First-principles data

Crystal, Space group, System, Theory, Remark, Result, observed
ordered Hf0.5Zr0.5O2 (010) surface, P21/m, thickness t = 7.2 Å, HSE06@PBE, -, computed minimum direct energy gap 5.471 eV, -
RbH2CdOI3, Cc, -, HSE06@PBE, -, computed band-gap energy 3.63 eV, -
tetragonal perovskite AgCsF3, -, "O_F (5-fold site), doped with 16.7% oxygen", PBE, -, lattice parameter a 6.332 Å; c 9.499 Å; average distance from the dopant site to its nearest neighbor 2.012 Å; change in average atomic volume 0.474 %, -
Zr2AlSb, Pmn21, -, r2SCAN, doubtful: it includes the strain energy of another functional's geometry, ΔH_f -0.64 eV/atom, -
Pb4HfZrSn2O12, Amm2, -, MACE-MPA-0+D3(BJ) (machine-learned potential), -, V/N 14.3 Å³/atom, -
Cu2SrO3 (100) surface, Pmmn, thickness t = 8.0 Å, r2SCAN+D4, -, IP 4.29 eV, -
Sn3In3ZrCa, P4mm, "Va_Ca×, 32-atom supercell", r2SCAN, -, density of states within about 0.4 eV of the Fermi energy 0.499 states/eV per atom, -
RuCoNi, P21/m, "(010) surface, 6.4 Å film", vdW-DF, doubtful: it includes the strain energy of another functional's geometry, surface energy γ 2.43 J/m2, -
orthorhombic germanium monosulfide, Pnma, -, r2SCAN+rVV10, -, computed maximum bandgap in the neighbourhood of the Fermi energy 1.277 eV; computed E_LUMO − E_HOMO 1.277 eV, "band gap 1.65 eV (orthorhombic, direct)"
2H-cadmium iodide, -, "2D sheet, 1L", optB88-vdW, -, IP 6.49 eV, -
Al6P4SbAs (010) surface, Cm, thickness t = 11.9 Å, PBEsol, -, surface energy γ 0.98 J/m2, -
lanthanum dicarbide, -, "thin film exposing the (110) face, about 14 Å thick, with strontium in place of the outermost lanthanum", r2SCAN, -, density of states within about 0.2 eV of the Fermi energy 0.220 states/eV per atom, -
antimony telluride, -, 2D sheet, LDA, -, ΔH_f 0.01 eV/atom, -
alpha-GeTe, R3m, "Ga substituting for Ge, 1 in 16", r2SCAN, doubtful: it includes the strain energy of another functional's geometry, energy of substitution -0.23 eV, -
GaAlSb2, R3m, -, LDA, -, V/N 28.1 Å³/atom, -
ordered Cd0.5Zn0.5S, P3m1, -, PET-OMAD-S (machine-learned potential), -, V/N 21.9 Å³/atom, -
Al2Ga2ZnPt (010) surface, R3m, thickness t = 4.2 Å, PBEsol, -, surface energy γ 1.13 J/m2, -
aluminum nitride, -, 2D sheet, r2SCAN, -, conduction band minimum below the vacuum level 2.14 eV, -
SiC3, R3m, "N substituting for C (next to 3 C and 1 Si), under -0.75% of biaxial strain in the (0001) plane ({111} on the underlying cubic axes), 1 in 21", PBEsol, -, lattice parameter a 2.799 Å; c 13.98 Å; ⟨d⟩ from the doped site to its 4 NNs 1.860 Å; change in average atomic volume -0.541 %, -
cupric oxide (101) surface, P42/mmc, thickness t = 5.1 Å, PW91, -, computed band-gap energy 0.00 eV, -
wurtzite InN, P63mc, "(10-10) surface, 9.3 Å film", r2SCAN, -, conduction band minimum below the vacuum level 4.75 eV, InN (P63mc): electron affinity 5.7 eV
HfSnS4, Imma, -, mBJ, -, computed maximum bandgap in the neighbourhood of the Fermi energy 1.280 eV; computed E_LUMO − E_HOMO 1.280 eV, -
LuZrAu4, C2/m, -, PET-MAD-S 1.6 (machine-learned potential), without LO-TO splitting, highest optical phonon frequency at Γ 173 cm⁻¹, -
HfSSe, P-3m1, "Va_S×, 24-atom supercell", LDA, doubtful, total magnetic moment per cell 0.338 μ_B; maximum atom-resolved spin moment 0.025 μ_B, -